Relaxed structures from a DFT study of these cases:
- an As vacancy with added H near the interface of Al2O3 on In-terminated InAs(001)
- an As vacancy near the interface of Al2O3 on In-terminated InAs(001)

They can include metastable forms and reference structures, such as a clean host or a free molecule. Learned potentials proposed many of the starting structures, and made any amorphous part.

A periodic cell (Al62As39H3In48O104), relaxed in r2SCAN:
256
Lattice="12.2171 0 0 0 12.2171 0 -0.1269 -0.2775 28.9809" pbc="T T T"
In 3.279 5.463 0.025
In 2.679 0.186 0.329
In 8.95 6.137 0.546
In 6.31 8.751 0.512
In 11.935 9.043 0.485
In 6.152 2.996 0.612
In 9.22 11.857 0.639
As 1.384 4.201 1.443
As 4.449 7.328 1.647
As 1.459 10.58 1.775
As 10.738 1.35 1.908
As 4.402 1.494 1.865
As 7.407 10.608 1.998
As 7.556 4.581 2.112
As 10.64 7.414 2.063
In 0.091 5.818 3.24
In 3.022 8.984 3.205
In 2.869 3.03 3.331
In 9.183 2.967 3.376
In 9.071 9.051 3.398
In 0.038 12.074 3.443
In 5.906 12.168 3.442
In 5.927 6.057 3.485
As 1.521 7.462 4.787
As 1.496 1.44 4.938
As 7.595 1.422 4.851
As 4.43 4.463 4.932
As 10.726 4.462 4.904
As 7.538 7.561 4.942
As 4.459 10.507 4.877
As 10.644 10.564 4.9
In -0.026 8.981 6.346
In 6.07 2.949 6.373
In 9.141 6.027 6.386
In 2.997 12.081 6.42
In 9.103 12.104 6.408
In 12.155 2.912 6.467
In 2.981 6.034 6.461
In 6.059 9.093 6.464
As 4.597 1.366 7.897
As 7.606 4.476 7.891
As 1.435 10.56 7.913
As 10.607 1.399 7.966
As 1.462 4.469 7.955
As 4.557 7.535 7.969
As 10.649 7.556 7.958
As 7.602 10.605 7.99
In 3.063 2.917 9.363
In 3.046 9.122 9.425
In 6.105 -0.079 9.536
In 9.085 2.954 9.468
In 6.103 5.983 9.461
In 12.115 5.956 9.473
In 9.185 9.149 9.543
In 12.123 12.065 9.479
As 1.509 7.534 10.846
As 1.509 1.425 10.875
As 4.56 4.398 10.931
As 10.628 4.411 11.036
As 7.691 7.479 10.958
As 4.541 10.611 11.035
As 7.585 1.49 11.069
As 10.568 10.783 11.19
In 3 5.969 12.335
In -0.055 9.014 12.319
In 6.163 9.024 12.429
In 3.041 0.056 12.489
In 0.009 2.869 12.482
In 6.029 2.971 12.622
In 9.097 5.919 12.598
In 9.085 0.264 12.907
H 11.403 1.764 13.547
As 4.775 7.222 13.78
As 1.502 4.501 13.93
As 10.817 7.457 13.876
As 1.607 10.429 13.854
As 7.511 10.655 13.972
As 4.467 1.427 14.211
As 7.589 4.397 14.242
In 3.291 8.842 15.1
In 9.202 9.079 15.136
In 8.799 2.149 15.183
In 3.192 3.336 15.517
In 0.003 5.927 15.512
H 8.141 7.7 15.637
In 5.811 11.825 15.692
In 5.94 5.81 15.811
O 7.081 1.248 15.994
O 4.753 10.021 16.086
In 0.442 10.892 16.053
O 11.015 9.71 16.299
O 4.034 5.043 16.538
O 10.985 5.026 16.787
O 1.351 6.737 16.973
O 6.343 7.486 17.025
O 3.703 7.755 17.066
Al 5.136 8.743 17.247
O 8.902 2.545 17.278
O 2.375 2.66 17.325
O 1.29 0.083 17.356
O 8.49 9.677 17.378
O 9.714 7.574 17.546
O 8.129 5.257 17.648
Al 2.997 6.144 17.561
Al 7.952 7.954 17.617
O 1.525 9.735 17.593
Al 7.217 1.3 17.746
Al 9.805 5.829 17.693
O 11.456 1.789 17.768
Al 0.918 1.717 17.906
Al 10.56 9.117 17.894
O 5.962 0.044 17.956
Al 1.23 8.093 18.116
O 8.622 0.415 18.43
Al 8.202 3.699 18.416
Al 9.965 1.706 18.641
O 5.767 9.608 18.602
Al 8.691 10.927 18.585
Al 1.86 11.17 18.588
O 6.697 2.76 18.673
O 10.451 10.654 18.834
O 2.59 4.915 18.948
O 11.884 8.39 18.916
Al 2.922 3.173 18.954
Al 5.135 11.199 19.044
O 3.457 11.35 19.055
O 2.381 7.412 19.278
O 5.524 5.102 19.391
O 7.592 7.623 19.368
O 9.914 5.794 19.453
O 1.575 2.165 19.578
O 9.178 3.001 19.748
Al 6.321 6.483 19.938
Al 5.806 3.516 20.017
O 8.031 10.192 19.989
O 0.774 11.542 20.006
O 4.216 2.645 20.073
Al 6.566 9.137 20.233
Al 11.177 11.505 20.197
O 10.583 0.925 20.283
O 0.174 6.171 20.335
O 5.225 7.826 20.321
Al 1.89 5.704 20.417
O 11.498 3.391 20.485
Al 11.065 5.036 20.525
Al 3.51 7.935 20.534
Al 11.602 7.816 20.587
Al 8.985 6.62 20.778
O 5.554 10.749 20.803
Al 0.799 2.805 21.022
O 9.86 8.147 20.951
Al 10.052 2.39 21.311
O 7.401 6.077 21.287
O 2.942 9.43 21.258
Al 1.514 -0.046 21.536
O 3.055 6.523 21.48
Al 8.915 9.718 21.471
Al 4.203 1.657 21.639
O 6.674 3.575 21.561
O 1.682 4.237 21.562
O 10.589 10.528 21.567
O 3.274 0.092 21.667
O 5.896 1.077 21.655
O 10.055 5.542 21.858
O 0.281 8.291 21.968
O 7.338 8.787 21.958
Al 4.07 10.648 21.952
O 0.794 1.435 22.125
O 8.735 1.668 22.302
Al 6.58 11.739 22.259
O 8.253 11.157 22.369
Al 1.633 9.341 22.535
Al 7.048 2.179 22.6
O 0.822 10.945 22.566
Al 7.05 5.14 22.741
O 3.785 2.712 22.929
O 10.924 2.993 22.921
Al 3.998 6.413 22.947
O 5.238 5.166 22.98
O 4.803 7.922 23.129
Al 11.383 10.774 23.15
O 5.351 10.94 23.198
Al 1.465 4.591 23.344
Al 8.956 0.216 23.446
O 0.098 5.631 23.384
Al 6.51 8.144 23.405
O 10.82 0.239 23.517
O 8.433 4.332 23.525
Al 10.402 4.967 23.567
O 3.014 10.39 23.616
Al 12.019 1.737 23.658
O 7.143 0.601 23.787
Al -0.016 7.436 23.805
Al 4.75 3.738 23.914
O 1.767 8.23 23.859
O 2.811 5.578 24.03
O 7.186 6.608 24.004
O 6.302 2.859 24.171
O 11.454 9.358 24.195
O 1.025 3.165 24.278
O 10.443 6.731 24.299
Al 4.253 11.319 24.471
O 6.552 9.081 24.98
O 8.918 11.35 24.951
O 4.469 0.704 25.059
Al 8.333 3.64 25.138
Al 2.665 9.178 25.078
O 0.609 0.914 25.234
Al 6.468 1.3 25.331
O 10.06 4.152 25.34
O 4.488 4.538 25.546
Al 7.476 10.472 25.538
Al 3.377 5.953 25.715
O 0.347 7.515 25.692
Al 7.309 6.41 25.795
O 3.572 7.751 25.769
O 4.198 10.163 25.807
O 8.158 2.018 25.897
Al 1.291 2.474 25.876
Al 11.977 9.273 25.912
Al 10.443 6.907 26.031
O 1.425 10.151 26.009
O 7.245 4.63 26.17
Al 5.199 8.442 26.204
O 6.434 11.745 26.216
O 11.377 10.929 26.408
Al 0.673 11.79 26.41
O 8.741 7.123 26.5
Al 4.084 1.408 26.635
O 5.843 6.878 26.594
Al 9.695 11.189 26.551
O 5.629 2.26 26.711
O 2.752 2.407 26.726
Al 5.649 4.057 26.775
Al 10.885 4.043 26.874
O 8.422 9.974 26.931
O 0.165 3.136 27.027
O 10.731 8.442 26.958
O 2.276 5.652 27.059
O 11.387 5.722 27.08
Al 5.107 10.994 27.132
Al 0.744 6.601 27.175
Al 8.71 1.798 27.607
O 9.508 0.232 27.705
O 5.509 9.415 27.742
O 4.039 -0.008 27.752
Al 9.099 8.586 27.772
O 10.04 2.911 27.941
O 0.956 0.365 27.989
H 9.091 5.05 28.055
O 5.007 4.268 28.406
O 0.966 7.6 28.538
O 7.531 1.586 28.844
In 11.931 2.049 28.811
O 8.026 7.749 28.948
O 10.009 9.77 28.977

A periodic cell (Al62As39H3In48O104, charge -1, net moment 1 μB), relaxed in r2SCAN:
256
Lattice="12.2171 0 0 0 12.2171 0 -0.1269 -0.2775 28.9809" pbc="T T T"
In 3.284 5.405 0.038
In 2.655 0.122 0.323
In 11.822 9.007 0.429
In 6.24 8.75 0.482
In 6.134 2.941 0.627
In 8.889 6.142 0.559
In 9.12 11.847 0.61
As 1.328 4.188 1.441
As 4.39 7.31 1.645
As 1.356 10.54 1.747
As 10.644 1.329 1.889
As 4.347 1.462 1.859
As 7.333 10.584 1.993
As 7.499 4.565 2.119
As 10.55 7.435 2.085
In 0 5.803 3.233
In 2.898 8.938 3.196
In 2.78 2.98 3.328
In 9.083 2.905 3.391
In 8.973 9.038 3.439
In 12.158 12.042 3.422
In 5.838 6.022 3.486
In 5.819 12.129 3.455
As 1.414 7.427 4.817
As 1.393 1.399 4.933
As 7.46 1.403 4.901
As 4.318 4.435 4.934
As 10.646 4.399 4.882
As 7.436 7.524 4.95
As 4.346 10.471 4.862
As 10.549 10.552 4.927
In 9.02 5.922 6.343
In 5.886 2.904 6.442
In 12.072 8.948 6.393
In 2.887 12.038 6.423
In 8.994 12.082 6.44
In 12.062 2.873 6.488
In 2.859 5.975 6.5
In 5.928 9.049 6.455
As 7.463 4.443 7.904
As 10.534 7.397 7.917
As 1.351 10.531 7.937
As 4.339 1.382 7.987
As 10.511 1.371 7.994
As 1.345 4.41 8.023
As 4.445 7.492 7.98
As 7.449 10.574 7.977
In 8.982 8.937 9.399
In 8.963 2.934 9.473
In 5.947 5.923 9.505
In 2.942 9.067 9.462
In 5.898 12.105 9.501
In 12.09 12.086 9.52
In 2.774 2.848 9.622
In 11.982 5.868 9.56
As 1.427 7.451 10.868
As 10.566 10.42 10.87
As 7.414 1.443 10.992
As 4.443 4.355 11.035
As 7.461 7.484 11.008
As 10.432 4.357 11.132
As 4.371 10.635 11.067
As 1.106 1.488 11.231
In 9.032 12.031 12.259
In -0.003 9.014 12.395
In 2.846 5.908 12.454
In 5.934 9.035 12.513
In 2.831 0.02 12.575
In 8.973 5.997 12.612
In 6.006 2.946 12.681
H 10.326 0.913 12.897
In 11.401 2.74 13.1
As 10.859 7.393 13.867
As 4.278 7.533 13.943
As 7.604 10.578 13.901
As 1.316 4.32 13.979
As 1.317 10.644 14.035
As 4.439 1.413 14.205
As 7.48 4.507 14.263
In 9.411 9.142 15.151
In 9.227 2.656 15.322
In 3.153 3.315 15.518
In 6.039 11.962 15.528
In 0.083 5.941 15.6
In 5.731 6.02 15.578
In 2.915 9.252 15.574
H 8.448 7.698 15.719
O 7.55 1.32 15.817
In 11.976 11.734 15.995
O 4.741 10.167 16.143
O 11.217 9.727 16.297
O 4.019 5.027 16.483
O 6.472 7.607 16.761
O 11.053 5.109 16.924
O 1.468 6.784 17.038
Al 5.242 8.784 17.146
O 8.53 9.803 17.217
O 1.494 0.098 17.334
O 3.871 7.714 17.262
O 9.088 2.643 17.429
O 2.401 2.7 17.375
Al 8.052 8.059 17.488
Al 7.431 1.423 17.586
Al 3.109 6.124 17.575
O 1.887 9.666 17.59
O 6.047 0.228 17.69
O 9.835 7.687 17.71
O 8.252 5.306 17.791
Al 9.885 5.934 17.839
O 11.551 1.616 17.874
Al 10.807 9.16 17.896
Al 1.035 1.665 17.989
Al 1.401 8.118 18.21
O 8.69 0.451 18.436
O 5.94 9.685 18.455
Al 8.83 10.954 18.489
Al 2.036 11.154 18.516
O 6.794 2.832 18.583
Al 8.331 3.764 18.563
Al 10.041 1.694 18.771
O 10.593 10.723 18.76
Al 5.343 11.292 18.769
Al 2.945 3.24 18.979
O 2.637 4.974 18.984
O 12.067 8.494 18.999
O 7.566 7.73 19.201
O 3.647 11.263 19.235
O 5.518 5.23 19.287
O 2.405 7.453 19.476
O 1.642 2.2 19.639
O 9.992 5.787 19.596
Al 5.815 3.621 19.841
Al 6.385 6.583 19.829
O 9.208 2.958 19.914
O 8.243 10.151 19.884
O 0.892 11.601 19.903
O 4.284 2.707 20.025
Al 6.709 9.203 20.086
Al 11.292 11.502 20.186
O 5.309 7.954 20.307
O 10.641 0.903 20.385
O 0.227 6.212 20.444
Al 1.98 5.809 20.467
O 5.847 10.996 20.528
O 11.552 3.385 20.558
Al 11.163 5.037 20.637
Al 11.725 7.893 20.661
Al 3.613 7.993 20.653
Al 9.121 6.575 20.955
O 9.961 8.11 21.044
Al 0.883 2.866 21.075
O 7.457 6.13 21.201
Al 4.16 10.963 21.204
O 3.071 9.54 21.311
Al 10.095 2.348 21.448
O 6.616 3.688 21.395
Al 8.995 9.737 21.429
Al 1.547 0.062 21.458
O 3.289 0.304 21.514
O 10.675 10.496 21.526
O 1.757 4.3 21.586
O 3.201 6.532 21.554
Al 4.3 1.809 21.656
O 5.983 1.196 21.815
O 7.408 8.828 21.867
O 10.109 5.439 22.008
O 0.414 8.359 22.034
O 0.839 1.493 22.155
O 8.309 11.184 22.28
Al 6.588 11.766 22.281
O 0.851 11.015 22.408
O 8.715 1.624 22.456
Al 7.145 2.474 22.565
Al 7.023 5.193 22.644
Al 1.787 9.471 22.64
O 5.077 10.973 22.801
O 3.704 2.834 22.911
O 10.973 3.002 23.018
Al 4.08 6.415 23.046
O 5.3 5.133 23.091
Al 11.476 10.789 23.11
O 4.924 7.883 23.249
Al 6.631 8.183 23.335
O 10.885 0.247 23.448
O 8.068 3.99 23.407
Al 1.681 4.555 23.406
Al 9 0.134 23.471
O 0.298 5.619 23.462
Al 10.776 5.008 23.636
Al 12.078 1.705 23.693
Al 0.188 7.493 23.845
O 7.368 6.605 23.864
O 1.918 8.196 23.855
O 2.704 10.488 23.882
O 7.085 0.06 24.026
Al 4.762 3.681 23.978
O 6.17 2.581 24.145
O 2.943 5.599 24.146
O 11.634 9.443 24.231
O 1.102 3.153 24.317
O 10.633 6.778 24.282
Al 4.182 11.262 24.261
O 6.66 9.171 24.846
O 9.129 11.32 24.95
O 4.473 0.578 25.048
Al 8.328 3.572 25.086
O 10.012 4.242 25.239
Al 2.611 9.201 25.194
O 0.595 0.901 25.284
Al 6.4 1.159 25.326
Al 7.491 10.678 25.364
O 4.487 4.396 25.609
Al 7.288 6.33 25.649
O 0.488 7.599 25.741
O 4.356 10.144 25.655
O 8.144 1.964 25.834
Al 3.635 6.021 25.827
Al 1.314 2.452 25.917
O 3.516 7.829 25.906
Al 10.418 6.895 25.999
Al 5.211 8.487 25.997
Al 12.011 9.284 25.983
O 7.229 4.566 26.109
O 5.679 6.778 26.18
O 1.451 10.144 26.238
O 8.69 7.061 26.404
O 6.5 11.773 26.4
O 11.401 10.899 26.537
Al 0.675 11.786 26.488
Al 4.07 1.271 26.628
Al 9.708 11.097 26.607
O 5.613 2.137 26.744
O 2.752 2.287 26.787
Al 5.666 3.91 26.787
Al 10.875 4.05 26.8
O 8.361 9.948 26.81
O 10.679 8.411 26.914
O 0.157 3.155 27.012
O 11.436 5.713 26.957
O 2.392 5.669 27.093
Al 5.135 10.916 27.082
Al 0.82 6.586 27.158
Al 8.68 1.751 27.549
O 5.51 9.3 27.646
O 3.99 -0.156 27.733
O 9.472 0.195 27.698
Al 8.988 8.564 27.669
O 10.004 2.894 27.813
O 0.913 0.401 28.054
H 9.21 5.08 28.09
O 5.053 4.239 28.41
O 0.87 7.493 28.604
In 11.879 2.067 28.808
O 7.915 7.69 28.831
O 7.558 1.599 28.853
O 9.894 9.747 28.895

A periodic cell (Al62As39H3In48O104), relaxed in r2SCAN:
256
Lattice="12.2171 0 0 0 12.2171 0 -0.1269 -0.2775 28.9809" pbc="T T T"
In 3.274 5.401 0.034
In 2.642 0.129 0.331
In 11.806 9.021 0.423
In 6.238 8.752 0.498
In 6.128 2.925 0.61
In 8.887 6.138 0.554
In 9.092 11.872 0.604
As 1.332 4.178 1.441
As 4.397 7.295 1.643
As 1.36 10.53 1.742
As 10.647 1.319 1.892
As 4.352 1.454 1.864
As 7.344 10.579 2.004
As 7.504 4.547 2.101
As 10.557 7.428 2.076
In 0.017 5.8 3.214
In 2.914 8.929 3.177
In 2.793 2.979 3.326
In 9.097 2.905 3.378
In 8.991 9.032 3.434
In 12.173 12.032 3.414
In 5.854 6.008 3.474
In 5.832 12.126 3.454
As 1.444 7.411 4.802
As 4.368 10.449 4.848
As 1.414 1.384 4.926
As 7.488 1.393 4.892
As 4.344 4.421 4.934
As 10.67 4.389 4.867
As 7.459 7.506 4.94
As 10.576 10.537 4.925
In 9.052 5.91 6.322
In 5.92 2.89 6.427
In 12.116 8.931 6.368
In 5.953 9.033 6.438
In 2.916 12.017 6.396
In 9.028 12.076 6.425
In 12.08 2.857 6.467
In 2.883 5.962 6.488
As 7.504 4.427 7.888
As 10.602 7.361 7.89
As 1.39 10.515 7.926
As 4.385 1.341 7.961
As 10.548 1.353 7.995
As 1.38 4.375 8.007
As 4.472 7.48 7.973
As 7.492 10.554 7.955
In 9.063 8.925 9.33
In 8.998 2.922 9.458
In 12.023 5.82 9.548
In 5.98 5.903 9.472
In 2.981 9.062 9.45
In 5.953 12.082 9.48
In 12.151 12.078 9.503
In 2.813 2.793 9.574
As 1.478 7.415 10.85
As 10.61 10.415 10.844
As 7.562 7.456 10.923
As 7.456 1.429 10.986
As 4.494 4.286 10.975
As 10.47 4.32 11.147
As 4.432 10.617 11.068
As 1.141 1.483 11.236
In 9.103 12.045 12.233
In -0.045 8.909 12.332
In 2.896 5.826 12.379
In 6.114 9.049 12.414
In 2.949 0.097 12.53
In 8.988 5.969 12.586
In 6.042 2.929 12.672
H 10.403 0.883 12.926
In 11.41 2.743 13.156
As 4.662 7.246 13.725
As 10.833 7.373 13.89
As 1.548 10.456 13.877
As 7.66 10.63 13.888
As 1.339 4.348 13.973
As 4.461 1.46 14.246
As 7.522 4.475 14.267
In 3.321 8.946 15.091
In 9.377 9.117 15.133
In 9.264 2.71 15.369
In 3.156 3.387 15.547
In 6.065 11.984 15.516
In 0.06 5.924 15.608
In 5.837 5.909 15.736
H 8.3 7.765 15.697
O 7.573 1.325 15.824
O 4.851 10.119 15.99
In 0.572 10.942 16.167
O 11.203 9.663 16.328
O 4 5.107 16.54
O 10.977 5.024 16.846
O 6.421 7.561 16.898
O 1.389 6.824 17.04
O 3.78 7.834 17.079
Al 5.23 8.824 17.143
O 8.68 9.746 17.322
O 1.526 0.138 17.425
O 2.365 2.735 17.367
O 9.042 2.671 17.459
Al 8.041 8.017 17.53
Al 7.42 1.448 17.59
Al 3.047 6.233 17.609
O 9.808 7.601 17.63
O 6.035 0.245 17.685
O 1.675 9.805 17.704
O 8.191 5.304 17.79
Al 9.857 5.868 17.81
O 11.507 1.691 17.873
Al 10.646 9.155 17.921
Al 0.975 1.725 17.979
Al 1.296 8.17 18.196
O 5.955 9.732 18.433
O 8.67 0.477 18.454
Al 8.852 10.995 18.545
O 6.746 2.841 18.595
Al 8.277 3.775 18.605
Al 2.035 11.227 18.685
Al 10.024 1.725 18.793
O 10.608 10.752 18.798
Al 5.369 11.334 18.81
Al 2.907 3.267 18.979
O 2.595 5 18.981
O 11.955 8.466 18.993
O 5.494 5.25 19.285
O 7.591 7.74 19.255
O 3.673 11.282 19.273
O 2.444 7.483 19.352
O 1.603 2.231 19.63
O 9.963 5.776 19.574
Al 6.363 6.601 19.834
O 9.168 2.974 19.941
Al 5.771 3.637 19.854
O 8.231 10.18 19.911
O 4.241 2.726 20.033
O 0.879 11.654 20.005
Al 6.701 9.226 20.104
O 5.28 7.985 20.248
Al 11.275 11.53 20.237
O 10.615 0.929 20.407
O 0.205 6.231 20.433
Al 1.942 5.797 20.47
O 11.519 3.404 20.573
Al 11.135 5.056 20.642
Al 3.585 8.02 20.619
O 5.846 10.997 20.551
Al 11.682 7.906 20.669
Al 9.078 6.592 20.927
O 9.925 8.123 21.046
Al 0.85 2.876 21.077
O 7.421 6.137 21.207
Al 4.155 10.97 21.243
O 3.035 9.56 21.29
O 6.579 3.699 21.4
O 3.273 0.31 21.549
Al 10.061 2.37 21.471
O 3.149 6.571 21.52
Al 8.974 9.751 21.46
Al 1.532 0.081 21.569
O 1.731 4.31 21.59
O 10.654 10.51 21.563
Al 4.275 1.825 21.67
O 5.956 1.206 21.818
O 7.38 8.842 21.874
O 10.075 5.47 21.999
O 0.4 8.381 22.014
O 0.813 1.529 22.19
O 8.292 11.197 22.305
Al 6.579 11.787 22.305
O 8.685 1.638 22.471
O 0.823 11.028 22.487
Al 7.117 2.492 22.573
Al 1.763 9.475 22.643
Al 6.989 5.213 22.658
O 5.079 10.978 22.822
O 3.669 2.847 22.92
O 10.935 3.029 23.032
Al 4.036 6.436 23.021
O 5.257 5.152 23.077
O 4.893 7.9 23.176
Al 11.437 10.802 23.158
Al 6.593 8.198 23.34
O 8.041 4.01 23.411
Al 1.642 4.57 23.412
O 0.263 5.638 23.443
Al 8.973 0.153 23.499
O 10.855 0.271 23.477
Al 10.739 5.026 23.635
Al 12.042 1.738 23.722
O 7.326 6.621 23.875
Al 0.154 7.505 23.855
O 1.885 8.204 23.856
O 2.723 10.477 23.866
O 7.07 0.088 24.037
Al 4.731 3.702 23.978
O 6.139 2.601 24.148
O 2.911 5.615 24.133
O 11.598 9.426 24.241
O 1.061 3.181 24.339
O 10.603 6.785 24.291
Al 4.181 11.267 24.284
O 6.62 9.182 24.855
O 9.107 11.311 24.959
O 4.455 0.592 25.057
Al 8.307 3.589 25.092
O 9.988 4.257 25.249
Al 2.598 9.209 25.19
O 0.579 0.919 25.293
Al 6.38 1.178 25.336
Al 7.469 10.678 25.383
O 4.466 4.42 25.607
Al 7.268 6.348 25.662
O 0.468 7.599 25.745
O 4.332 10.159 25.685
O 8.123 1.977 25.835
Al 3.601 6.031 25.82
Al 1.292 2.471 25.933
O 3.507 7.835 25.887
Al 10.399 6.902 26.009
Al 5.193 8.501 26.038
Al 11.998 9.284 25.99
O 7.207 4.581 26.111
O 5.67 6.798 26.211
O 1.436 10.154 26.223
O 8.673 7.076 26.411
O 6.481 11.784 26.407
O 11.389 10.903 26.527
Al 0.661 11.795 26.489
Al 4.05 1.29 26.635
Al 9.695 11.088 26.619
O 5.597 2.155 26.752
O 2.739 2.316 26.791
Al 5.645 3.931 26.787
Al 10.847 4.061 26.815
O 8.335 9.95 26.823
O 10.665 8.418 26.924
O 0.13 3.163 27.028
O 11.417 5.721 26.968
O 2.372 5.677 27.093
Al 5.118 10.935 27.105
Al 0.8 6.591 27.166
Al 8.666 1.75 27.547
O 3.975 -0.131 27.744
O 9.474 0.203 27.691
Al 8.974 8.569 27.68
O 5.491 9.32 27.675
O 9.977 2.901 27.825
O 0.904 0.405 28.055
H 9.193 5.092 28.071
O 5.042 4.242 28.415
O 0.86 7.509 28.604
In 11.857 2.062 28.81
O 7.913 7.694 28.848
O 7.549 1.557 28.855
O 9.883 9.77 28.889
